Calculated properties

Task: estimate the transition-state theory on rev-vdW-DF2//r2SCAN+rVV10 result for the reaction OH* + Si(nBu)(OH)3 → C4H11O3Si* + H2O (Si(nBu)(OH)3 = butyltrihydroxysilane) on methylated amorphous SiO2 (a model of SiOCH), with 2.8 Si-CH3 and 1.4 OH per nm² (1.45 nm² cell, gas at 10 Pa) (remark: this method missed its lab check on sticking probabilities; one patch of a glass that a learned potential made; the slab may have a lower form; with estimated vibrations).
Answer: log10 of the rate constant from the adsorbed state in s⁻¹ at 250 °C -0.7

Q: What does transition-state theory on rev-vdW-DF2//r2SCAN+rVV10 give for the reaction Hf(NMe2)4 → Hf(NMe2)3* + NMe2* (Hf(NMe2)4 = tetrakis(dimethylamido)hafnium) at a full inhibitor layer of methoxytrimethylsilane (bound by SiMe3(OMe) → SiC4H11O* + ½ H2; 2.5 per nm²) on pristine Ru(0001) (10 Pa gas pressure, 1.57 nm² cell) (remark: not checked against measurements; from a constrained structure, not a true saddle; the inhibitors move aside, over an unknown barrier; the product can fall back, so it assumes a further step that takes 1 s; with estimated vibrations)?
A: The log10(net TOF / s⁻¹) at 150 °C, without competing reactions is -20.7, the log10(net TOF / s⁻¹) at 250 °C, without competing reactions is -20.6 and the log10(net TOF / s⁻¹) at 350 °C, without competing reactions is -20.4.

Q: What does rev-vdW-DF2//r2SCAN+rVV10 give for HfCl4 adsorbed on a full inhibitor layer of 1,2-ethanedithiol (bound by ethanedithiol + NH2* → C2H5S2* + NH3; 3.4 per nm²) on non-crystalline Si<sub>3</sub>N<sub>4</sub> with 4.3 surface NH<sub>2</sub> and 4.3 surface NH per square nanometer (1.16 nm² supercell) (remark: not checked against measurements; one patch of a glass that a learned potential made; the reference layer relaxed to a lower form; the slab has a lower form)?
A: The energy of molecular adsorption, with negative values meaning bound is -1.08 eV.

Q: What does r2SCAN on r2SCAN+rVV10 geometries give for a Cl atom (bonded to 3 W of the surface; one of 2 alike) of reacted SiH2Cl2 (split into SiH2 (on W) and 2 × Cl (on W)) on bare W(110) surface (coverage 0.88 × 10¹⁴ cm⁻²) (remark: other products may be lower)?
A: The ground-state Bader charge of Cl is -0.63 e, the net Bader charge of the core-ionized chlorine atom, core-hole charge included is -0.13 e, the adsorbate Bader electron gain in the core-hole state (overstates charge transfer) is 0.56 and the peak-to-peak variation of the initial-state chlorine 2p3/2 shift among like atoms is 0.06 eV.

Task: estimate the r2SCAN on r2SCAN+rVV10 geometries result for one N2 molecule in a-SiC:H with 42 at.% H (modeled as Si<sub>40</sub>C<sub>44</sub>H<sub>60</sub>) (single-cell bottleneck, center-to-nearest-atom distance 1.39 Å in the pristine glass, closest approach 2.11 Å between N and H) (remark: not checked against measurements; the glass is a bond-switching model).
Answer: permeation barrier (highest point on the lowest-barrier path through the glass, relative to the free gas) 1.32 eV and activation energy for diffusion, from the most stable site to the top of the easiest path through the glass 1.25 eV

Q: What does ωB97M-V/SMD//B3LYP-D4 with 12 explicit outer waters give for the aqueous equilibrium [NiCl2(H2O)4] + Cl⁻ ⇌ [NiCl3(H2O)3]⁻ + H2O (remark: this method missed its lab check; the method's mean absolute error on like measurements is 1.8 log units)?
A: The log10 of the stability constant at 25 °C is -2.9 and the standard Gibbs free energy change for the reaction at 25 °C is 16.7 kJ mol⁻¹.

Q: What does RPBE at r2SCAN's lattice give for a hydrogen interstitial defect (H<sub>i</sub>) in rhombohedral LaAlO<sub>3</sub> [R-3c] (charge +1, C1 symmetry, local vibrational mode: the highest of 3, mainly a stretch of O-H) (remark: rough, as the stretch pulls hard on its neighbours)?
A: The ω<sub>harm</sub> is 3214 1/cm.

Q: What does scalar-relativistic ωB97M-V give for a single gas-phase pair of neutral N and Mn atoms (lowest-energy spin-unrestricted solution found) (remark: unlike r2SCAN's)?
A: The net unpaired electron count at an internuclear distance of 0.125 Å is 0.00, the net unpaired electron count at an internuclear distance of 0.15 Å is 0.00, the net unpaired electron count at an internuclear distance of 0.5 Å is 0.00 and the net unpaired electron count at an internuclear distance of 0.6 Å is 0.00.

Q: What does r2SCAN+rVV10 give for a cobalt interstitial defect (Co<sub>i</sub>) in romarchite (SnO) (remark: a lower state may be missing)?
A: The no. of unpaired e⁻ (charge +1) is 2 and the on-site magnetic moment of Co in the +1 charge state, integrated over the PAW sphere is 1.59 μ_B.

Task: estimate the HISS result for N vacancy close to the Si(001)/Si<sub>3</sub>N<sub>4</sub> interface (z = 0.2 Å into a-Si<sub>3</sub>N<sub>4</sub> (z = 0 at interface 2), bonding neighbors: 3 Si) (remark: one site in one model; the same calculation in HSE06 missed its lab check).
Answer: 0/-1 CTL with respect to the VBM of Si 0.98 eV

Q: What does PBE0-D3(BJ)//ωB97X-D3(BJ) give for gas-phase NH<sub>2</sub>⁺ formation via e⁻ + TiCl(NH<sub>2</sub>) → TiCl + NH<sub>2</sub>⁺ + 2e⁻ (remark: not checked against measurements)?
A: The thermochemical reaction threshold ΔE(0 K) is 15.02 eV.

Task: estimate the LC-ωPBE-D3(BJ)/SMD//B3LYP-D4 result for the aqueous cleavage of the Si-C bond of Si(OH)3-CH2SiH3 (a cluster model of SiC or SiCO) by water (no further explicit waters, etchant at 1 mol/L, direct path with no adduct) (remark: this method missed its lab check; the change with temperature is unreliable).
Answer: log10 k (Eyring, per bond, k in s⁻¹, 80 °C, pure water) -18.4 and log10 k (Eyring, per bond, k in s⁻¹, 160 °C, pure water) -13.6

Task: estimate the HSE06 on r2SCAN geometries result for 3C-SiC (F-43m) containing 1.8×10²¹ cm⁻³ of substitutional B_Si (3.7% of the Si sublattice) (periodically repeated neutral dopants, lattice constants fixed at the undoped r2SCAN values, no SOC) (remark: not checked against measurements).
Answer: dopant-induced VB edge shift (host-core reference) 0.245 eV, valence-band-edge spectral weight after doping 95 %, B character of the VBM 2.1 %, CBM energy of the doped crystal relative to the pristine CBM, after alignment at the host cores 0.153 eV, spectral weight retained by the conduction band edge 99 % and B contribution to the conduction band minimum 0.6 %

Q: What does rev-vdW-DF2 with HSE06 band edges give for a nickel substitutional (Ni<sub>Si</sub>) in diamond cubic Si (each chemical potential set to the energy per atom of the pure element) (remark: not checked against measurements)?
A: The formation energy (E<sub>F</sub> = E<sub>g</sub>/2) is 1.52 eV and the favoured charge state with the Fermi energy at the middle of the band gap is 0.00 e.

Q: What does rev-vdW-DF2 give for Sn-substituted Al<sub>3</sub>Ta(110) (Al-terminated, one Al → Sn, site depth 5.3 Å) (remark: this method missed its lab check on pure metals)?
A: The substitution energy E<sub>sub</sub> (Sn from solid α-Sn, Al to solid Al) is 1.06 eV.

Q: What does r2SCAN+rVV10 give for the reaction O-H* + Si2H6 → O-SiH3* + SiH4 on amorphous Al<sub>2</sub>O<sub>3</sub> surface with an OH density of 7.2 nm⁻² (1.11 nm² supercell) (remark: one patch of a glass that a learned potential made; other bonds change too; the slab has a lower form)?
A: The Bader charge on the reacting O atom in the transition state is -1.55 e and the Bader charge on the reacting H atom in the transition state is 0.54 e.

Q: What does DD-RSH-CAM give for interstitial Ag in wurtzite ZnO [P63mc] (remark: a lower state may be missing; this method missed its lab check on levels)?
A: The FWHM at 300 K of the luminescence from electron capture by a centre of charge +2 is 0.56 eV.

Q: What does HISS give for a pair made of yttrium on the aluminum site and an aluminum-site vacancy (Y<sub>Al</sub>–V<sub>Al</sub>) in wurtzite AlN (spin magnetic moments of 3 and 2 μB in charge states 0 and -1, respectively) (remark: the spin is unsure; this method missed its lab check)?
A: The (-/0) acceptor level above the valence band is 2.23 eV and the (-/0) acceptor level below the conduction band is 4.39 eV.

Q: What does r2SCAN+rVV10 on rev-vdW-DF2 geometries give for an ordered monolayer of the thiol C6HF5S (R-SH → RS* + ½ H2, R = pentafluorophenyl) on clean copper (111) surface (3.04 molecules per square nanometre, with 1 in the computational cell) (remark: not checked against measurements; without the metal adatoms that real thiolates bind)?
A: The monolayer formation energy per molecule from the uncoated substrate and the vapor (negative values favorable) is -1.74 eV.

Q: What does harmonic transition-state theory on RPBE//rev-vdW-DF2 give for the reaction AlHI2* → AlHI* + I* on Al/Co-terminated CoAl(110) (remark: an adsorbate has partly split; the barrier may be too low, as DFT didn't follow the whole path)?
A: The log10 k<sub>f</sub>(200 °C) in s⁻¹ is 10.5, the log10 k<sub>f</sub>(300 °C) in s⁻¹ is 10.9 and the log10 k<sub>f</sub>(400 °C) in s⁻¹ is 11.1.

Task: estimate the r2SCAN ΔSCF on r2SCAN+rVV10 geometries result for an O atom (in CO2; bonded to C, and to Hf of the surface) of reacted CO2 (turned into CHO3 (with OH from the slab, on Hf)) on amorphous HfO2 with 6.7 OH per nm² (coverage 0.84 per nm²) (remark: its lab check passed, but had no case like this; one small patch, and a learned potential made the glass; other products may be lower).
Answer: O 1s core-electron binding energy (CEBE) from the adsorbate-free substrate's vacuum level on a scale anchored to one measured line 536.27 eV, O 1s binding energy shift relative to the substrate peak 1.92 eV, O 1s core-level shift excluding final-state screening, relative to the same line of the substrate 0.77 eV and O 1s core-level shift from the substrate line (final-state part only) 1.15 eV

Q: What does GGA-PBEsol give for the nonpolar orthorhombic Pbcn polymorph of HfO<sub>2</sub> at an Si cation fraction of 6.25% (cell and ions relaxed to zero stress, single Hf<sub>30</sub>Si<sub>2</sub>O<sub>64</sub> SQS cell) (remark: not checked against measurements)?
A: The shortest lattice parameter of the pseudocubic cell is 4.875 angstrom, the intermediate pseudocubic lattice constant is 5.138 angstrom and the maximum pseudocubic lattice parameter is 5.632 angstrom.

Q: What does ωB97M-V//ωB97X-D3(BJ) give for the gas-phase dissociation CH2SiMe3⁻ → SiMe3⁻ + CH2 (parent molecule: trimethylsilylmethyl radical) (remark: not checked against measurements)?
A: The ΔE<sub>diss</sub>(0 K) is 4.38 eV.

Task: estimate the rev-vdW-DF2 on r2SCAN+rVV10 geometries result for a single Sb adatom on free-standing monolayer h-BN containing a B monovacancy with its 3 edge atoms substituted by O (remark: the same calculation in r2SCAN+rVV10 missed its lab check).
Answer: E<sub>b</sub> at the lowest-energy site, relative to the free atom (positive = bound) 0.19 eV, energy of the transition state for crossing the sheet, with the free atom as zero 4.64 eV, lowest-energy-site energy with respect to an adatom on the pristine monolayer -0.02 eV and transition-state energy for passing through the sheet, relative to an adatom on the pristine sheet 4.82 eV

Task: estimate the r2SCAN+rVV10 result for the reaction Si-N + NH3 → Si-NH2 + H-N of one molecule with one Si-N bond in Si<sub>4</sub>O<sub>5</sub>N<sub>2</sub> (amorphous) (one representative 1.71 Å bond, attacked Si coordinated by 1 O and 3 N, leaving N by 3 Si at 113° and 119° to that bond) (remark: not checked against measurements; a learned potential made the glass; other bonds change too).
Answer: relative energy ΔE of the reactant complex (free gas + empty glass = 0) -0.55 eV

Q: What does r2SCAN+rVV10 give for the reaction Mo(MeCp)(CO)2(NO) → C8H6MoNO3* + H* (by C-H scission; Mo(MeCp)(CO)2(NO) = dicarbonyl(methylcyclopentadienyl)(nitrosyl)molybdenum) on pristine Pt(111) (1.07 nm² supercell) (remark: its electronic state is in doubt)?
A: The Bader charge on the reacting Pt atom in the transition state is 0.03 e, the Bader charge on the reacting C atom in the transition state is -0.25 e and the Bader charge on the reacting H atom in the transition state is 0.11 e.

Q: What does PBE0-D3(BJ)/SMD//B3LYP-D4 give for the aqueous cleavage of the Si-O bond of Si(OH)3-OHf(OH)3 (a cluster model of a silicate of Hf) by OH⁻ (3 further explicit waters, etchant at 1 mol/L, associative path) (remark: this method missed its lab check; the metal has fewer neighbors than in many solids, so may react far more easily than its film; the metal may hold too few waters; forms with a further bridge, which can be much lower, were left out)?
A: The ΔG‡(25 °C, largest rise from reactants or any earlier minimum) is 84.8 kJ mol⁻¹ and the log10(k<sub>Eyring</sub>/s⁻¹) per bond at 25 °C with 1 mol/L etchant is -2.1.

Q: What does ωB97X-D3(BJ) give for gaseous WHCl2⁻ (quintet, anion of: dichlorohydridotungsten)?
A: The lowest integrated spin density on a single Cl atom (Hirshfeld partitioning) is 0.15 and the highest Hirshfeld atomic spin density on any Cl atom is 0.17.

Q: What does HSE06 hybrid DFT give for t-phase Hf<sub>0.5</sub>Zr<sub>0.5</sub>O<sub>2</sub> (P42/nmc) with 18.8% Dy (cation-site basis) and 4.69% compensating O vacancies (O-site basis) (cell and ions relaxed to zero stress, single Hf<sub>13</sub>Zr<sub>13</sub>Dy<sub>6</sub>O<sub>61</sub> SQS cell) (remark: not checked against measurements; the tetragonal cell is distorted, and is tetragonal only on average; nearer to cubic than to tetragonal)?
A: The one third of the trace of the optical dielectric tensor is 4.42.

Q: What does optB86b-vdW give for a 5-layer stack of MoS2 in AbA BcB CaC BcB CbC stacking (site letters run upward through the stack, cations lowercase and anions uppercase) (remark: not checked against measurements)?
A: The site-averaged electrostatic potential difference φ_2 − φ_1 (layers indexed bottom to top) is -50.4 mV, the site-averaged electrostatic potential difference φ_3 − φ_2 (layers indexed bottom to top) is -57.9 mV, the site-averaged electrostatic potential difference φ_4 − φ_3 (layers indexed bottom to top) is 56.3 mV and the site-averaged electrostatic potential difference φ_5 − φ_4 (layers indexed bottom to top) is -7.9 mV.

Task: estimate the r2SCAN+rVV10//rev-vdW-DF2 result for Si(ads) on Ni(111) (remark: the same calculation in rev-vdW-DF2 missed its lab check).
Answer: formation energy referenced to gas-phase SiH<sub>4</sub> and H<sub>2</sub> -0.66 eV

Task: estimate the r2SCAN + Kubo-Greenwood on PBEsol geometries result for a random distribution of C on the N sublattice of ZrN [Fm-3m] (5.8 defects per 100 lattice sites, i.e. 12% of the N sublattice, static lattice, directionally averaged) (remark: not checked against measurements).
Answer: electrical resistivity in the T → 0 limit 3.3 μΩ·cm and ρ<sub>res</sub>/c (c = defect concentration) 0.57 μΩ cm per % of sites